Calculated properties

According to BLYP, Ag4CuIn3 (space group P3m1) has a calculated E_g of 0.00 eV.